crystal, symmetry, system, method, remark, result
C2NTa6(11-20) surface, "P312, #149", 8.1 Å film, GGA-PBE, doubtful: the cell's symmetry or starting geometry may have kept it from a lower structure, average nearest-neighbor distance ⟨dNN⟩ 2.128 Å; extent of the slab's atomic coordinates along the surface normal 6.719 Å; separation of the closest pair of atoms 2.049 Å
YScAlN3, P3m1, "(11-20) surface, 6.4 Å film", GGA-PBE, -, average nearest-neighbor distance ⟨dNN⟩ 2.008 Å; extent of the slab's atomic coordinates along the surface normal 5.319 Å; separation of the closest pair of atoms 1.850 Å
Ni3GeSi2, Pmmn, "(001) surface, 14.3 Å film", GGA-PBE, -, average nearest-neighbor distance ⟨dNN⟩ 2.337 Å; extent of the slab's atomic coordinates along the surface normal 12.53 Å; separation of the closest pair of atoms 2.264 Å
O2Si(110) surface, "I-4, #82", 18.8 Å film, GGA-PBE, -, average nearest-neighbor distance ⟨dNN⟩ 1.622 Å; extent of the slab's atomic coordinates along the surface normal 18.18 Å; separation of the closest pair of atoms 1.533 Å
FeB-type TiSi, Pnma, "(100) surface, 6.5 Å film", r²SCAN, -, average nearest-neighbor distance ⟨dNN⟩ 2.436 Å; extent of the slab's atomic coordinates along the surface normal 4.819 Å; separation of the closest pair of atoms 2.365 Å
L10 PdPt, P4/mmm, "(101) surface, 11.4 Å film", GGA-PBE, -, average nearest-neighbor distance ⟨dNN⟩ 2.764 Å; extent of the slab's atomic coordinates along the surface normal 9.197 Å; separation of the closest pair of atoms 2.744 Å
delta-WN, P-6m2, "(11-20) surface, 5.7 Å film", GGA-PBE, -, average nearest-neighbor distance ⟨dNN⟩ 2.109 Å; extent of the slab's atomic coordinates along the surface normal 4.139 Å; separation of the closest pair of atoms 2.090 Å
L10 CoNi(110) surface, "P4/mmm, #123", 8.6 Å film, GGA-PBEsol, -, average nearest-neighbor distance ⟨dNN⟩ 2.392 Å; extent of the slab's atomic coordinates along the surface normal 6.795 Å; separation of the closest pair of atoms 2.375 Å
AuBi2CuFe2(001) surface, "P-4m2, #115", 22.7 Å film, GGA-PBE, -, average nearest-neighbor distance ⟨dNN⟩ 2.719 Å; extent of the slab's atomic coordinates along the surface normal 20.39 Å; separation of the closest pair of atoms 2.634 Å
CoNi2Al3, P-3m1, "(10-10) surface, 14.0 Å film", GGA-PBEsol, -, average nearest-neighbor distance ⟨dNN⟩ 2.412 Å; extent of the slab's atomic coordinates along the surface normal 12.70 Å; separation of the closest pair of atoms 2.306 Å
AgBr2Cu(11-20) surface, "P3m1, #156", 8.3 Å film, GGA-PBE, -, average nearest-neighbor distance ⟨dNN⟩ 2.463 Å; extent of the slab's atomic coordinates along the surface normal 6.912 Å; separation of the closest pair of atoms 2.385 Å
zinc-blende BiTl(110) surface, -, 12.4 Å film, GGA-PBE, -, average nearest-neighbor distance ⟨dNN⟩ 3.006 Å; extent of the slab's atomic coordinates along the surface normal 10.53 Å; separation of the closest pair of atoms 2.991 Å
CN3Nb2V2(100) surface, "Imm2, #44", 7.2 Å film, GGA-PBEsol, -, average nearest-neighbor distance ⟨dNN⟩ 2.025 Å; extent of the slab's atomic coordinates along the surface normal 5.705 Å; separation of the closest pair of atoms 1.886 Å
Al2As3Ga2Sb(11-20) surface, "R3m, #160", 10.4 Å film, GGA-PBE, -, average nearest-neighbor distance ⟨dNN⟩ 2.499 Å; extent of the slab's atomic coordinates along the surface normal 9.403 Å; separation of the closest pair of atoms 2.445 Å
SSeSn, "P6_3mc, #186", "nanosheet, 4 layers", PBE+D3(BJ), -, average nearest-neighbor distance ⟨dNN⟩ 2.643 Å; z_max − z_min of the atomic positions 20.76 Å; average spacing between neighboring layers 5.893 Å
AlN4Sc2Y(11-20) surface, "R3m, #160", 4.8 Å film, GGA-PBE, -, average nearest-neighbor distance ⟨dNN⟩ 2.008 Å; extent of the slab's atomic coordinates along the surface normal 4.078 Å; separation of the closest pair of atoms 1.796 Å
Al2NbRu3(010) surface, "Cmmm, #65", 19.1 Å film, GGA-PBEsol, -, average nearest-neighbor distance ⟨dNN⟩ 2.599 Å; extent of the slab's atomic coordinates along the surface normal 17.00 Å; separation of the closest pair of atoms 2.569 Å
HfPtS2Se2, "Pm, #6", "nanosheet, 1 layer", r2SCAN+D3(BJ), -, average nearest-neighbor distance ⟨dNN⟩ 2.470 Å; z_max − z_min of the atomic positions 3.205 Å; unit cell dimension a 3.645 Å; lattice parameter b 6.026 Å
InN2Sc, -, "(11-20)-oriented film, about 7 Å thick, with Y for the outermost Sc", GGA-PBEsol, -, average nearest-neighbor distance ⟨dNN⟩ 2.099 Å; z_max − z_min of the atomic positions 5.666 Å; nearest-neighbour distance from a substitution site to the rest of the slab 2.162 Å
face-centered cubic Ru(111) surface, -, 8.8 Å film, GGA-PBE, -, average nearest-neighbor distance ⟨dNN⟩ 2.612 Å; extent of the slab's atomic coordinates along the surface normal 6.450 Å; separation of the closest pair of atoms 2.612 Å
TiW(010) surface, "Cmmm, #65", 4.5 Å film, GGA-PBEsol, -, average nearest-neighbor distance ⟨dNN⟩ 2.601 Å; extent of the slab's atomic coordinates along the surface normal 2.187 Å; separation of the closest pair of atoms 2.510 Å
Cd2SSe(100) surface, "P4/nmm, #129", 6.0 Å film, r²SCAN, -, average nearest-neighbor distance ⟨dNN⟩ 2.663 Å; extent of the slab's atomic coordinates along the surface normal 4.019 Å; separation of the closest pair of atoms 2.585 Å
BiGaO3(11-20) surface, "R3c, #161", 11.0 Å film, GGA-PBEsol, -, average nearest-neighbor distance ⟨dNN⟩ 1.954 Å; extent of the slab's atomic coordinates along the surface normal 10.51 Å; separation of the closest pair of atoms 1.806 Å
N2OSi2(010) surface, "Cmc2_1, #36", 8.3 Å film, GGA-PBEsol, -, average nearest-neighbor distance ⟨dNN⟩ 1.649 Å; extent of the slab's atomic coordinates along the surface normal 6.965 Å; separation of the closest pair of atoms 1.610 Å